Computed values

crystal, symmetry, system, functional, remark, result
Pb2SSe, R-3m, -, DFT (PBEsol), -, unit-cell edge length a 4.239 angstrom; c-axis lattice parameter 20.76 angstrom; calculated density 8.104 g/cm³; average nearest-neighbour interatomic distance 2.978 angstrom; minimum atomic pair distance r_min 2.958 angstrom
TiSe, P63/mmc, "(10-10) surface, 8.7 Å film", DFT (PBEsol), -, surface energy γ 1.10 J m-2
(10-10) WSiC₂ surface, P6₃mc, 13.4 Å film, DFT (PBE), -, average nearest-neighbour interatomic distance 1.909 angstrom; slab thickness d between the centres of the outermost atoms 12.82 angstrom; minimum atomic pair distance r_min 1.808 angstrom
PbHfO₃, Pbam, "lead-site aluminum (Al_Pb) (4-fold site), 1 in 8", r²SCAN+rVV10, doubtful: it includes the strain energy of another functional's geometry, substitutional energy -0.47 eV